Computed values

With DFT-r2SCAN, we obtain for Sr2LaSi (space group Cmcm) a cell volume per atom of 41 Å³ per atom.

With r2SCAN+rVV10, we obtain for orthorhombic RbSb (space group P212121, no. 19) a bulk elastic modulus of 15 GPa.

With G0W0@HSE06, we obtain for monoclinic NaCu3MnTeO6 (space group C2, no. 5) (start: HSE06) an Eg (G0W0/HSE06) of 2.54 eV, a minimum direct quasiparticle gap within a single spin channel (G_0W_0, HSE06 starting point) of 2.61 eV, a CBM spin splitting ΔE_CBM (G₀W₀/HSE06) of 0.00 eV and a VBM exchange splitting ΔEex (G₀W₀/HSE06) of 0.00 eV.

Calculations on tetragonal Fe8NiPt7 (space group P4/mmm, no. 123) (double counting: fixed, kelvin: 600) with r2SCAN+DMFT at 600 K with a fixed double counting yield a percentage of magnetic-ion-derived states at the poorer edge of the DMFT gap Eg, reported as 0 if Eg is zero or set by a wide band of 0.00 %.

With r2SCAN+rVV10, we obtain for triclinic Hg3As4O12Br2 (space group P-1, no. 2) a modulus of rigidity of 25 GPa and an E-modulus of 62 GPa.

Calculations on monoclinic Si2Bi2Se (space group P2/m, no. 10) with r2SCAN+rVV10 yield a cell volume per atom of 27 Å³ per atom.

With DFT-r2SCAN, we obtain for orthorhombic RhOF (space group Pnma, no. 62) an enthalpy of formation of -1.2 eV atom⁻¹.

Calculations on orthorhombic TiMo2N4 (space group Pnnm, no. 58) with BEEF-vdW yield an enthalpy of formation of -0.8 eV atom⁻¹.